Relaxed structures from a DFT study of an O vacancy near the interface of SiO2 on 4H-SiC(1-100)

They can include metastable forms and reference structures, such as a clean host or a free molecule. Learned potentials proposed many of the starting structures, and made any amorphous part.

A periodic cell (C80H4O68Si112), relaxed in r2SCAN:
264
Lattice="12.3112 0 0 0 10.0772 0 -0.1149 0.7693 25.09" pbc="T T T"
Si 7.63 5.161 0.182
Si 4.53 5.279 0.168
C 7.764 7.068 0.203
C 1.497 7.188 0.238
C 4.61 7.194 0.157
H 3.044 10.034 0.177
Si 10.755 5.146 0.35
Si 1.483 5.297 0.315
C 10.746 7.038 0.364
C 6.08 4.578 1.05
Si 6.103 2.695 1.141
Si 3.032 2.787 1.119
C 9.159 4.543 1.131
Si 3.062 7.767 1.132
Si 6.169 7.773 1.056
Si 9.192 2.7 1.231
Si 12.301 2.655 1.163
C -0.005 4.541 1.178
C 3.04 4.68 1.184
Si 9.219 7.759 1.196
Si 12.286 7.765 1.179
C 3.051 9.635 1.201
C 12.241 9.643 1.194
C 6.175 9.657 1.164
C 9.199 9.655 1.182
Si 1.506 0.2 2.044
Si 4.6 0.208 2.026
C 1.535 2.092 2.034
C 4.557 2.106 2.007
Si 7.672 0.193 2.094
Si 10.731 0.19 2.099
C 7.64 2.09 2.074
C 10.75 2.085 2.078
Si 6.118 5.222 2.876
Si 9.188 5.216 2.919
Si 3.054 5.255 2.949
C 3.062 7.144 2.921
C 6.157 7.121 2.857
C 9.216 7.113 2.949
C 12.293 7.108 2.942
Si 12.29 5.207 2.952
Si 1.522 2.712 3.821
Si 4.578 2.715 3.803
Si 7.659 2.711 3.835
Si 10.75 2.709 3.841
C 1.52 4.602 3.846
C 4.594 4.606 3.809
C 7.652 4.599 3.806
C 10.735 4.596 3.822
Si 7.673 7.741 3.814
Si 10.756 7.738 3.838
Si 1.521 7.753 3.826
Si 4.611 7.758 3.786
C 1.508 9.641 3.825
C 4.604 9.647 3.809
C 7.677 9.629 3.851
C 10.745 9.627 3.858
Si -0.022 0.191 4.728
Si 3.056 0.191 4.704
Si 6.133 0.193 4.714
Si 9.212 0.188 4.74
C -0.021 2.088 4.718
C 3.052 2.087 4.708
C 6.12 2.087 4.699
C 9.208 2.086 4.726
Si 1.515 5.233 5.622
Si 4.598 5.233 5.589
Si 7.667 5.232 5.592
Si 10.745 5.231 5.603
C 1.52 7.128 5.61
C 4.607 7.13 5.576
C 7.677 7.125 5.593
C 10.755 7.122 5.612
Si -0.026 2.714 6.494
Si 3.051 2.712 6.482
Si 6.132 2.711 6.47
Si 9.217 2.712 6.502
C 3.062 4.603 6.503
C 6.129 4.599 6.475
C 9.212 4.602 6.492
C 12.277 4.603 6.505
Si -0.022 7.749 6.506
Si 3.067 7.749 6.486
Si 6.142 7.752 6.477
Si 9.217 7.75 6.495
C -0.021 9.638 6.504
C 3.055 9.638 6.486
C 6.14 9.64 6.488
C 9.222 9.639 6.511
C 4.596 2.086 7.342
C 1.506 2.088 7.373
C 7.672 2.088 7.367
C 10.76 2.096 7.41
Si 1.515 10.27 7.385
Si 4.598 10.268 7.363
Si 7.68 10.271 7.381
Si 10.761 10.274 7.405
Si 6.132 5.232 8.247
C 6.153 7.125 8.249
Si 3.064 5.231 8.292
Si 9.217 5.235 8.275
Si 12.272 5.233 8.29
C -0.027 7.127 8.292
C 3.071 7.126 8.275
C 9.222 7.129 8.273
Si 1.499 2.706 9.146
Si 4.604 2.714 9.098
Si 7.675 2.716 9.138
C 7.665 4.603 9.117
Si 4.63 7.741 9.148
C 4.606 9.626 9.131
Si 10.764 2.721 9.204
C 1.499 4.596 9.16
C 4.619 4.603 9.184
C 10.738 4.613 9.223
Si 1.523 7.752 9.161
Si 7.685 7.756 9.155
Si 10.744 7.756 9.189
C 1.513 9.639 9.167
C 7.691 9.643 9.155
C 10.769 9.646 9.186
C 3.064 2.059 9.938
C 6.121 2.083 9.98
C 9.208 2.088 10.04
Si 3.072 10.239 10.022
Si 6.139 10.275 10.007
C -0.001 2.106 10.133
Si -0.011 10.279 10.102
Si 9.23 10.283 10.059
Si 1.494 5.243 10.929
Si 7.658 5.242 10.87
C 1.528 7.135 10.939
C 4.671 7.122 10.935
C 7.692 7.142 10.937
Si 4.659 5.229 11.002
Si 10.731 5.263 11.033
C 10.728 7.158 10.997
Si 3.053 2.71 11.642
Si 6.084 2.692 11.738
Si 9.227 2.69 11.817
C 3.041 4.599 11.762
C 9.136 4.568 11.799
Si 3.118 7.712 11.78
Si -0.017 7.771 11.822
Si 6.181 7.807 11.825
C 3.089 9.583 11.805
C 6.148 9.683 11.773
C 9.237 9.701 11.849
C 6.221 4.566 11.898
C -0.032 4.654 11.941
Si 9.191 7.824 11.866
C -0.003 9.634 11.902
Si 0.003 2.758 11.96
C 4.537 2.106 12.62
C 1.639 2.057 12.694
C 7.619 2.123 12.652
C 10.749 2.084 12.748
Si 1.588 10.227 12.713
Si 4.606 10.29 12.671
Si 7.662 10.335 12.678
Si 10.778 10.284 12.822
O 8.722 4.938 13.177
O 3.272 6.948 13.237
O 12.245 7.109 13.324
O 6.387 7.473 13.449
Si 2.991 5.357 13.466
O 8.988 7.553 13.492
Si 7.182 4.455 13.583
Si 0.083 5.51 13.627
H 10.676 2.478 13.771
O 7.328 2.832 13.912
O 2.169 2.521 13.998
H 4.639 9.83 14.075
Si 3.812 2.816 14.16
O 1.565 5.253 14.216
O 1.751 9.697 14.234
O 7.618 9.709 14.187
O 4.032 4.451 14.328
Si 7.663 8.078 14.301
O 10.842 9.779 14.39
O 11.357 5.083 14.786
O 6.759 5.095 14.983
O 4.32 2.205 15.542
O 2.916 7.761 15.744
Si 1.826 8.979 15.678
O 7.658 7.774 15.88
Si 11.222 9.329 15.912
O 0.3 8.471 15.972
O 11.034 2.995 16.345
Si 11.223 4.607 16.327
Si 6.334 5.228 16.557
O 5.249 6.475 16.586
O 9.987 8.57 16.625
O 2.329 10.103 16.748
O 11.542 0.529 16.834
O 9.865 5.243 16.939
Si 4.096 7.569 16.866
Si 4.26 2.954 16.983
O 2.97 3.942 17.108
O 5.578 3.887 17.137
O 4.69 9.089 17.137
O 0.316 4.893 17.153
Si 8.494 8.283 17.203
Si 11.741 1.99 17.402
O 0.979 2.413 17.605
Si 3.625 10.206 17.735
Si 1.501 3.941 17.795
Si 8.446 5.391 17.762
O 7.773 9.57 17.928
O 4.176 1.645 17.957
O 8.485 6.989 18.215
O 3.278 7.152 18.21
O 11.085 2.169 18.86
O 8.486 4.24 18.94
O 3.211 9.642 19.204
O 1.745 4.322 19.348
Si 7.98 10.148 19.466
Si 3.32 8.055 19.556
O 9.56 9.768 19.595
O 7.796 1.715 19.762
Si 8.417 3.217 20.223
O 4.773 7.766 20.187
O 2.047 7.651 20.436
O 11.673 8.196 20.355
O 6.991 9.263 20.444
Si 11.237 2.204 20.469
Si 10.637 9.401 20.739
O 9.834 2.859 20.927
Si 1.166 4.355 20.857
O 11.461 0.695 21.027
O 0.135 3.119 21.019
O 0.373 5.765 21.045
Si 0.591 7.372 21.062
Si 6.085 8.042 21.076
O 6.897 6.646 21.238
O 7.744 4.17 21.397
O 2.403 4.156 21.928
O 9.647 8.993 21.943
Si 7.786 5.627 22.146
O 9.22 6.428 22.325
O 5.504 8.341 22.548
O 0.618 7.907 22.575
Si 9.361 7.889 23.057
O 2.94 8.966 23.112
Si 2.728 4.513 23.477
Si 1.409 8.797 23.645
Si 4.476 8.931 23.62
O 4.083 5.423 23.745
O 7.322 5.45 23.708
O 0.772 10.312 23.684
O 4.964 10.499 23.744
O 7.649 0.901 23.862
O 10.497 0.874 23.891
O 1.448 5.428 23.904
O 7.991 8.241 23.901
H 10.693 5.493 24.03
O 10.642 8.119 24.033
Si 11.987 1.044 24.565
Si 6.174 1.119 24.559
Si 9.073 1.207 24.605
O 2.853 3.268 24.559
O -0.091 2.663 24.77
O 5.963 2.729 24.751
O 9.084 2.829 24.819

A periodic cell (C80H4O68Si112, charge +2), relaxed in HSE06:
264
Lattice="12.3112 0 0 0 10.0772 0 -0.1149 0.7693 25.09" pbc="T T T"
Si 7.626 5.152 0.209
Si 4.527 5.27 0.186
C 7.761 7.057 0.202
C 1.49 7.178 0.241
C 4.605 7.184 0.166
H 3.039 10.026 0.184
Si 1.48 5.288 0.327
Si 10.749 5.137 0.367
C 10.741 7.029 0.363
Si 6.098 2.68 1.149
Si 3.029 2.778 1.14
C 9.155 4.534 1.144
C 6.074 4.567 1.062
Si 3.056 7.758 1.139
Si 6.166 7.762 1.063
Si 12.298 2.643 1.171
Si 9.189 2.688 1.242
C 12.302 4.53 1.184
C 3.035 4.672 1.194
Si 9.216 7.75 1.202
Si 12.28 7.755 1.184
C 3.046 9.625 1.206
C 6.171 9.645 1.171
C 9.196 9.646 1.193
C 12.238 9.633 1.204
Si 4.596 0.197 2.03
C 1.531 2.082 2.043
C 4.554 2.095 2.015
Si 1.503 0.19 2.05
Si 7.668 0.184 2.1
Si 10.728 0.181 2.106
C 7.636 2.079 2.077
C 10.748 2.075 2.083
Si 6.114 5.213 2.882
Si 9.185 5.209 2.926
C 3.057 7.135 2.925
C 6.154 7.112 2.86
C 12.289 7.098 2.944
Si 3.049 5.249 2.956
Si 12.287 5.198 2.955
C 9.213 7.104 2.953
Si 1.517 2.705 3.822
Si 4.575 2.708 3.803
Si 7.656 2.704 3.834
Si 10.748 2.702 3.841
C 1.516 4.595 3.849
C 4.589 4.598 3.812
C 7.649 4.591 3.809
C 10.734 4.589 3.825
Si 1.516 7.746 3.824
Si 7.669 7.733 3.813
Si 10.754 7.73 3.837
Si 4.608 7.751 3.784
C 1.504 9.633 3.829
C 4.599 9.638 3.811
C 7.673 9.621 3.855
C 10.742 9.618 3.862
Si 3.051 0.184 4.699
Si 6.128 0.187 4.708
Si 9.209 0.181 4.734
Si 12.286 0.185 4.725
C 3.048 2.08 4.706
C 6.117 2.08 4.695
C 9.206 2.079 4.722
C 12.287 2.082 4.719
Si 1.512 5.229 5.618
Si 4.594 5.229 5.583
Si 7.666 5.227 5.586
Si 10.746 5.227 5.599
C 1.516 7.122 5.611
C 4.603 7.125 5.575
C 7.675 7.119 5.593
C 10.755 7.116 5.614
Si -0.029 2.71 6.485
Si 3.047 2.708 6.47
Si 6.13 2.707 6.455
Si 9.216 2.708 6.489
C 3.059 4.599 6.502
C 6.126 4.594 6.468
C 9.213 4.597 6.485
C 12.278 4.599 6.508
Si -0.024 7.745 6.501
Si 3.062 7.746 6.475
Si 6.139 7.748 6.465
Si 9.216 7.746 6.485
C -0.025 9.633 6.504
C 3.049 9.634 6.483
C 6.135 9.635 6.483
C 9.22 9.634 6.507
C 4.594 2.082 7.329
Si 4.592 10.265 7.347
C 1.503 2.085 7.365
C 7.67 2.083 7.351
C 10.757 2.092 7.401
Si 1.511 10.267 7.374
Si 7.677 10.268 7.361
Si 10.757 10.271 7.392
Si 6.133 5.232 8.226
C 6.15 7.123 8.241
Si -0.037 5.233 8.284
Si 3.064 5.231 8.278
Si 9.223 5.235 8.255
C -0.028 7.125 8.296
C 3.066 7.124 8.268
C 9.223 7.127 8.269
Si 1.495 2.705 9.125
Si 4.604 2.713 9.069
Si 7.676 2.714 9.107
C 7.668 4.601 9.093
Si 4.625 7.741 9.123
Si 1.522 7.752 9.149
Si 7.684 7.757 9.132
C 4.597 9.624 9.123
C 7.686 9.641 9.139
Si 10.761 2.721 9.18
C 1.508 4.595 9.168
C 4.619 4.601 9.172
C 10.742 4.614 9.217
Si 10.74 7.757 9.181
C 1.505 9.638 9.166
C 10.763 9.645 9.18
C 3.064 2.058 9.916
C 6.12 2.078 9.951
C 9.204 2.086 10.017
Si 3.064 10.237 10.004
Si 6.135 10.272 9.973
Si 9.221 10.281 10.034
C -0.004 2.11 10.116
Si -0.022 10.282 10.084
Si 7.674 5.248 10.824
Si 1.499 5.249 10.922
C 1.533 7.138 10.942
C 4.664 7.125 10.916
C 7.689 7.143 10.921
Si 4.677 5.236 10.964
Si 10.736 5.272 11.011
C 10.723 7.163 11.005
Si 3.053 2.711 11.598
Si 6.099 2.685 11.687
C 6.144 9.689 11.745
Si 9.226 2.692 11.776
C 3.078 4.594 11.778
C 9.145 4.574 11.773
Si 3.121 7.721 11.763
Si -0.018 7.78 11.812
Si 6.174 7.814 11.784
C 3.072 9.589 11.81
C 9.22 9.705 11.832
Si -0.007 2.768 11.919
C 6.233 4.56 11.851
C -0.025 4.665 11.943
Si 9.174 7.829 11.859
C -0.021 9.645 11.899
C 1.633 2.09 12.648
C 4.541 2.106 12.581
C 7.62 2.13 12.631
Si 4.607 10.276 12.637
C 10.746 2.1 12.716
Si 1.559 10.259 12.689
Si 7.652 10.339 12.653
Si 10.744 10.305 12.79
O 8.748 4.947 13.143
O 3.313 6.953 13.242
O -0.025 7.123 13.324
Si 2.991 5.385 13.426
O 6.335 7.485 13.414
Si 7.215 4.448 13.471
O 8.932 7.566 13.492
Si 0.117 5.531 13.61
H 10.662 2.494 13.737
O 2.153 2.587 13.938
O 7.335 2.849 13.873
Si 3.784 2.696 14.104
H 4.643 9.853 14.053
O 1.606 5.245 14.214
O 7.572 9.72 14.169
Si 7.596 8.093 14.271
O 1.651 9.84 14.253
O 4.102 4.465 14.447
O 10.714 9.851 14.38
O 6.677 5.125 14.846
O 11.435 5.152 14.839
O 4.213 2.059 15.488
Si 5.288 5.02 15.624
O 2.57 7.805 15.734
Si 1.637 9.126 15.687
O 7.514 7.778 15.86
Si 11.026 9.444 15.911
O 0.125 8.661 16.024
O 4.781 6.436 16.101
Si 11.455 4.677 16.364
O 10.995 3.141 16.451
O 9.841 8.575 16.602
Si 3.814 7.563 16.728
O 5.411 3.894 16.781
O 2.257 10.175 16.776
O 11.211 0.646 16.866
Si 4.222 2.777 16.941
O 4.557 9.003 16.974
O 0.54 4.884 17.147
Si 8.351 8.301 17.145
O 2.951 3.732 17.16
O 10.295 5.489 17.218
Si 11.591 2.043 17.49
O 0.855 2.351 17.695
Si 3.598 10.128 17.7
O 4.298 1.512 17.927
Si 1.524 3.814 17.895
O 7.675 9.527 17.971
Si 9.073 5.515 18.187
O 8.357 6.917 18.152
O 3.259 7.072 18.16
O 10.962 2.261 18.948
O 8.671 4.256 19.026
O 3.23 9.553 19.157
O 1.774 4.21 19.422
Si 3.321 7.967 19.524
Si 7.949 10.109 19.51
O 9.521 9.703 19.597
O 7.813 1.709 19.779
O 4.779 7.688 20.133
Si 8.437 3.149 20.35
O 11.65 8.133 20.344
O 2.034 7.596 20.386
O 6.948 9.246 20.469
Si 11.22 2.178 20.552
Si 10.623 9.346 20.739
Si 1.173 4.309 20.928
O 0.376 5.726 21.034
O 11.456 10.718 20.984
O 9.82 2.799 21.084
O 0.117 3.089 21.079
Si 0.593 7.337 21.062
Si 6.043 8.003 21.084
O 6.887 6.626 21.237
O 7.714 4.171 21.387
O 9.64 8.954 21.942
O 2.408 4.122 21.973
Si 7.76 5.627 22.182
O 9.202 6.41 22.308
O 5.434 8.3 22.527
O 0.635 7.903 22.552
Si 9.35 7.864 23.073
O 2.927 8.978 23.128
Si 2.737 4.499 23.522
Si 4.459 8.922 23.636
O 7.318 5.434 23.727
Si 1.4 8.791 23.654
O 0.744 10.293 23.683
O 4.989 10.472 23.738
O 4.088 5.408 23.765
O 7.653 0.891 23.873
O 10.49 0.866 23.901
O 1.454 5.418 23.917
O 7.976 8.198 23.904
H 10.675 5.49 24.044
O 10.627 8.089 24.041
Si 11.978 1.033 24.581
Si 6.177 1.106 24.57
Si 9.072 1.202 24.623
O 2.854 3.253 24.585
O -0.094 2.649 24.781
O 5.96 2.712 24.76
O 9.082 2.822 24.829

A periodic cell (C80H4O68Si112, charge +1, net moment 1 μB), relaxed in HSE06:
264
Lattice="12.3112 0 0 0 10.0772 0 -0.1149 0.7693 25.09" pbc="T T T"
Si 7.626 5.149 0.196
Si 4.527 5.267 0.181
C 7.763 7.056 0.202
C 1.492 7.176 0.244
C 4.607 7.181 0.163
H 3.041 10.023 0.184
Si 1.481 5.287 0.328
Si 10.751 5.135 0.365
C 10.742 7.027 0.364
Si 6.099 2.681 1.148
Si 3.03 2.778 1.137
C 9.156 4.533 1.144
C 6.075 4.567 1.062
Si 3.059 7.755 1.135
Si 6.168 7.76 1.06
Si 12.299 2.642 1.171
Si 9.19 2.689 1.241
C 12.303 4.529 1.189
C 3.037 4.671 1.196
Si 9.217 7.747 1.201
Si 12.281 7.753 1.183
C 3.048 9.624 1.207
C 6.172 9.644 1.173
C 9.197 9.645 1.194
C 12.239 9.632 1.205
Si 1.504 0.189 2.049
Si 4.598 0.197 2.029
C 1.533 2.082 2.044
C 4.554 2.095 2.015
Si 7.67 0.183 2.098
Si 10.729 0.18 2.105
C 7.637 2.079 2.078
C 10.749 2.074 2.085
Si 6.115 5.212 2.879
Si 9.187 5.208 2.923
C 3.058 7.135 2.925
C 6.155 7.111 2.861
C 12.29 7.098 2.946
Si 3.051 5.248 2.955
Si 12.289 5.198 2.956
C 9.214 7.104 2.955
Si 1.519 2.705 3.822
Si 4.576 2.708 3.802
Si 7.658 2.704 3.833
Si 10.749 2.702 3.841
C 4.591 4.598 3.813
C 7.65 4.591 3.809
C 10.735 4.589 3.826
Si 1.518 7.745 3.824
Si 7.671 7.733 3.813
Si 10.755 7.73 3.838
Si 4.609 7.75 3.783
C 1.505 9.633 3.829
C 4.6 9.638 3.812
C 1.518 4.595 3.851
C 7.674 9.621 3.855
C 10.743 9.618 3.862
Si 3.053 0.184 4.699
Si 6.129 0.187 4.708
Si 9.21 0.181 4.734
Si 12.287 0.184 4.725
C -0.022 2.082 4.719
C 3.05 2.08 4.706
C 6.117 2.08 4.695
C 9.207 2.079 4.722
Si 1.514 5.229 5.619
Si 4.595 5.229 5.583
Si 7.667 5.227 5.586
Si 10.747 5.227 5.599
C 1.517 7.122 5.611
C 4.604 7.125 5.575
C 7.676 7.119 5.594
C 10.756 7.117 5.615
Si -0.027 2.71 6.486
Si 3.049 2.709 6.471
Si 6.131 2.707 6.455
Si 9.217 2.708 6.489
C 3.06 4.599 6.502
C 6.127 4.595 6.468
C 9.214 4.598 6.485
C 12.28 4.6 6.509
Si -0.023 7.745 6.503
Si 3.064 7.746 6.476
Si 6.14 7.748 6.466
Si 9.217 7.747 6.487
C -0.023 9.633 6.504
C 3.05 9.634 6.483
C 6.136 9.636 6.483
C 9.221 9.635 6.507
C 4.595 2.083 7.328
Si 4.593 10.265 7.348
C 1.505 2.085 7.366
C 7.671 2.084 7.351
C 10.758 2.093 7.4
Si 1.512 10.267 7.376
Si 7.678 10.268 7.362
Si 10.758 10.271 7.394
Si 6.134 5.232 8.227
C 6.151 7.124 8.24
Si -0.035 5.233 8.287
Si 3.065 5.232 8.28
Si 9.224 5.236 8.257
C -0.027 7.125 8.296
C 3.067 7.125 8.268
C 9.224 7.128 8.268
Si 1.496 2.705 9.128
Si 4.604 2.714 9.071
Si 7.677 2.715 9.109
C 7.669 4.602 9.091
Si 4.626 7.742 9.126
Si 7.685 7.757 9.134
C 4.598 9.625 9.121
C 7.687 9.642 9.137
Si 10.763 2.722 9.181
C 1.509 4.596 9.169
C 4.62 4.603 9.172
C 10.743 4.614 9.217
Si 1.524 7.752 9.152
Si 10.742 7.757 9.185
C 1.506 9.639 9.165
C 10.765 9.646 9.178
C 3.066 2.059 9.916
C 6.12 2.079 9.95
C 9.205 2.087 10.014
Si 3.065 10.238 10.008
Si 6.136 10.274 9.974
Si 9.222 10.282 10.035
C -0.004 2.11 10.115
Si -0.021 10.281 10.088
Si 7.674 5.249 10.825
Si 1.499 5.249 10.929
C 1.535 7.138 10.942
C 4.667 7.127 10.916
C 7.689 7.145 10.918
Si 4.678 5.237 10.968
Si 10.739 5.272 11.016
C 10.724 7.164 11.005
Si 3.055 2.712 11.601
Si 6.099 2.687 11.689
C 6.144 9.691 11.74
Si 9.228 2.693 11.777
C 3.079 4.596 11.779
C 6.234 4.56 11.848
C 9.145 4.575 11.77
Si 3.123 7.721 11.765
Si -0.017 7.778 11.817
Si 6.178 7.817 11.789
C 3.074 9.591 11.81
C 9.222 9.707 11.826
Si -0.007 2.771 11.923
C -0.023 4.666 11.945
Si 9.173 7.832 11.864
C -0.019 9.645 11.898
C 1.633 2.091 12.647
C 4.542 2.108 12.584
C 7.621 2.131 12.626
Si 4.609 10.279 12.64
C 10.747 2.101 12.715
Si 1.56 10.258 12.695
Si 7.653 10.339 12.653
Si 10.745 10.305 12.795
O 8.745 4.95 13.135
O 3.317 6.953 13.239
O -0.022 7.119 13.322
Si 2.992 5.385 13.434
O 6.34 7.492 13.411
Si 7.216 4.45 13.477
O 8.929 7.571 13.488
Si 0.107 5.526 13.632
H 10.665 2.494 13.737
O 2.152 2.593 13.931
O 7.334 2.848 13.866
Si 3.782 2.706 14.112
H 4.648 9.853 14.053
O 1.606 5.248 14.213
O 7.573 9.724 14.161
Si 7.598 8.096 14.291
O 1.657 9.837 14.255
O 4.102 4.465 14.445
O 10.715 9.847 14.371
O 6.663 5.129 14.834
O 11.424 5.137 14.835
O 4.195 2.061 15.494
Si 5.297 5.026 15.644
O 2.566 7.801 15.73
Si 1.62 9.113 15.691
O 7.496 7.784 15.86
Si 11.009 9.426 15.914
O 0.111 8.634 15.995
O 4.772 6.442 16.096
O 11.007 3.119 16.414
Si 11.368 4.694 16.389
O 9.819 8.578 16.578
Si 3.811 7.569 16.73
O 5.393 3.891 16.784
O 2.229 10.159 16.786
O 11.245 0.628 16.852
Si 4.192 2.791 16.946
O 4.539 9.016 16.97
O 2.93 3.759 17.147
O 0.495 4.886 17.142
O 10.208 5.467 17.18
Si 8.349 8.234 17.184
Si 11.595 2.041 17.466
O 0.862 2.351 17.679
Si 3.574 10.131 17.705
O 4.252 1.524 17.932
Si 1.49 3.831 17.875
O 7.677 9.519 17.959
O 8.362 6.92 18.165
O 3.259 7.078 18.162
Si 9.327 5.635 18.546
O 10.98 2.235 18.931
O 8.611 4.194 18.971
O 3.229 9.55 19.166
O 1.758 4.215 19.41
Si 3.326 7.965 19.53
Si 7.947 10.111 19.485
O 9.523 9.703 19.595
O 7.798 1.688 19.771
O 4.779 7.681 20.143
Si 8.434 3.176 20.268
O 2.042 7.593 20.398
O 11.67 8.155 20.352
Si 11.197 2.178 20.536
O 6.954 9.239 20.465
Si 10.62 9.352 20.731
Si 1.155 4.304 20.913
O 11.45 0.646 20.995
O 0.384 5.729 21.049
O 9.798 2.783 21.056
O 0.102 3.088 21.075
Si 0.593 7.337 21.059
Si 6.061 8 21.075
O 6.892 6.624 21.26
O 7.725 4.155 21.397
O 9.648 8.948 21.945
O 2.394 4.112 21.969
Si 7.771 5.6 22.169
O 9.205 6.398 22.347
O 5.441 8.307 22.522
O 0.641 7.892 22.56
Si 9.35 7.861 23.07
O 2.929 8.979 23.134
Si 2.728 4.493 23.51
Si 4.466 8.92 23.626
O 7.313 5.426 23.727
Si 1.401 8.787 23.651
O 0.75 10.291 23.69
O 4.984 10.473 23.745
O 4.079 5.404 23.764
O 7.652 0.892 23.879
O 10.492 0.863 23.907
O 1.45 5.412 23.923
O 7.982 8.215 23.915
H 10.687 5.48 24.047
O 10.628 8.09 24.046
Si 11.98 1.031 24.579
Si 6.177 1.105 24.569
Si 9.072 1.201 24.619
O 2.852 3.252 24.585
O -0.092 2.647 24.785
O 5.958 2.712 24.763
O 9.085 2.82 24.832
